{"formula": "Ti2C", "sg": "Fd-3m", "case": "As substituting for Ti, 1 in 32", "xc": "mBEEF", "density of states within about 0.4 eV of the Fermi energy [states/eV per atom]": 0.560}
{"formula": "Sc4Sb2PS", "sg": "Cmmm", "xc": "LAK", "density of states within about 0.4 eV of the Fermi energy [states/eV per atom]": 0.316}
{"formula": "CdZn6O7", "sg": "C2", "case": "N_O center (site 1 of 4), x_N = 14.3%", "xc": "MS-PBEl", "total magnetic moment per cell [μB]": 1, "maximum site-projected spin moment [μB]": 0.463}
{"formula": "AgCrTeF2", "sg": "P2/m", "xc": "PBEsol+DMFT", "max. long-lived d moment (PM state) [μB]": 3.493, "maximum short-time (τ = 0) d-shell moment [μB]": 3.589}
{"formula": "W3CoB3", "sg": "Cmcm", "xc": "r²SCAN", "density of states within about 0.4 eV of the Fermi energy [states/eV per atom]": 0.407}
{"formula": "Ag4Cu5", "case": "(001)-oriented slab, roughly 12 Å in thickness, a {531} face of the cubic parent, outermost silver substituted with aluminum", "xc": "optB88-vdW", "E_vac − EF [eV]": 4.41}
{"formula": "MgCu3Zn2", "sg": "P63/mmc", "xc": "optPBE-vdW", "remark": "doubtful: it includes the strain energy of another functional's geometry", "E_f [eV atom⁻¹]": -0.09}
{"formula": "HfV2Ga4", "sg": "I4/mmm", "case": "(101) surface plane, 12.0 Å thick", "xc": "HSE06", "remark": "doubtful: it includes the strain energy of another functional's geometry", "surface formation energy [J/m2]": 1.63}
{"formula": "Ca2Ni12P7", "sg": "P-6", "xc": "MS-B86bl", "density of states within about 0.4 eV of the Fermi energy [states/eV per atom]": 0.539}
{"formula": "Ta2W2S7Te", "sg": "P3m1", "case": "Nb_W center (next to 3 S and 3 Te), 1-in-8 replacement", "xc": "r²SCAN+D3(BJ)-ATM+SOC", "remark": "doubtful: the cells may differ in a second way, such as a distortion that only some of them made, so their differences needn't come from the stated change", "density of states within about 0.4 eV of the Fermi energy [states/eV per atom]": 0.426}
{"formula": "ZnReF6", "sg": "R-3", "xc": "WC", "calculated widest gap in the density of states around EF [eV]": 2.992, "calculated electronic gap between occupied and empty levels [eV]": 1.367}
{"formula": "Sc3SeS2", "sg": "Immm", "case": "(001) surface plane, 16.7 Å thick", "xc": "r²SCAN", "average nearest-neighbour interatomic distance [Å]": 2.600, "slab thickness between the outermost nuclei [Å]": 15.08, "separation of the closest pair of atoms [Å]": 2.565}
{"formula": "ScPd4As2", "sg": "P42/mnm", "case": "(001) surface plane, 8.0 Å thick", "xc": "r²SCAN", "density of states within about 0.2 eV of the Fermi energy [states/eV per atom]": 0.695}
{"formula": "MgLaRhGe2", "sg": "I-4m2", "xc": "PET-OMat-S (machine-learned potential)", "E_f [eV atom⁻¹]": -0.73}
{"formula": "Ti10Ge3Si3", "sg": "Amm2", "case": "Sb_Si center (site 2 of 2), 1-in-6 replacement", "xc": "SCAN+rVV10", "density of states within about 0.4 eV of the Fermi energy [states/eV per atom]": 0.691}
{"formula": "W2S3Te", "case": "2D form", "xc": "PBEsol", "remark": "doubtful", "IP [eV]": 5.86}
{"formula": "La3Pt4Zn4", "sg": "Immm", "xc": "r²SCAN", "E_f [eV atom⁻¹]": -0.97}
{"formula": "ZrTe3 (zirconium tritelluride)", "sg": "P21/m", "case": "2D form, 3 ML", "xc": "r²SCAN+SOC", "remark": "doubtful", "E_vac − EF [eV]": 4.88}
{"formula": "NiSi2", "sg": "Fm-3m", "case": "Re substituting for Si, 1 in 32", "xc": "HSE06", "density of states within about 0.4 eV of the Fermi energy [states/eV per atom]": 0.244}
{"formula": "Ti4NbC4", "sg": "I4/m", "case": "Si_C center, 1-in-16 replacement", "xc": "r²SCAN+D3(BJ)", "density of states within about 0.4 eV of the Fermi energy [states/eV per atom]": 0.370}
{"formula": "TaMoNiAl", "sg": "F-43m", "case": "(110) surface plane, 6.5 Å thick", "xc": "r²SCAN", "average nearest-neighbour interatomic distance [Å]": 2.600, "slab thickness between the outermost nuclei [Å]": 4.478, "separation of the closest pair of atoms [Å]": 2.553}
{"formula": "Cs5CuSb2", "sg": "R-3m", "xc": "HSE06", "calculated Eg [eV]": 1.40}
{"formula": "Pb2CdS3", "sg": "Cmcm", "case": "(001) surface plane, 11.7 Å thick", "xc": "LDA", "remark": "doubtful: it includes the strain energy of another functional's geometry", "surface formation energy [J/m2]": 0.24}
{"formula": "CuTe2Se2", "sg": "P-1", "case": "H_i^{0} center, pure-element reservoirs, 30-atom supercell", "xc": "SOGGA", "remark": "doubtful: it includes the strain energy of another functional's geometry", "formation energy E_f [eV]": 0.23}
{"formula": "MgPt2Ni", "sg": "P4/mmm", "case": "V_Ni^{0} center, 32-atom supercell", "xc": "r²SCAN", "density of states within about 0.4 eV of the Fermi energy [states/eV per atom]": 0.629, "spin polarisation in the vicinity of the Fermi level [%]": -37.76, "maximum site-projected spin moment [μB]": 0.967}
{"formula": "MnBiVO5", "sg": "P1", "case": "Cr_Mn center, 1-in-4 replacement", "xc": "PBEsol", "calculated electronic gap between occupied and empty levels [eV]": 0.000}
{"formula": "LaAuGaAl2", "case": "(100)-oriented slab, thickness ≈ 9 Å, indexed as {100} in the underlying tetragonal cell", "xc": "BEEF-vdW", "E_vac − EF [eV]": 4.19}
{"formula": "BaSrAg2Sn12", "sg": "I4/mmm", "xc": "r²SCAN", "density of states within about 0.4 eV of the Fermi energy [states/eV per atom]": 0.391, "enthalpy of mixing ΔH_mix from the P4/mmm end members BaAgSn6 and SrAgSn6 [meV atom⁻¹]": 0.197}
{"formula": "Al4PSb3", "sg": "Cm", "xc": "HSE06", "calculated Eg [eV]": 0.92}
{"formula": "YNbN2", "sg": "P63/mmc", "xc": "HISS", "calculated Eg [eV]": 0.54}
{"formula": "Nb2WMo", "sg": "Fm-3m", "case": "(110) surface plane, 4.5 Å thick", "xc": "LDA", "density of states within about 0.2 eV of the Fermi energy [states/eV per atom]": 1.491}
{"formula": "Pd6AuAg", "sg": "P4/mmm", "case": "V_Pd^{0} center (next to 4 Ag and 8 Pd), 32-atom supercell", "xc": "r²SCAN", "density of states within about 0.4 eV of the Fermi energy [states/eV per atom]": 1.111}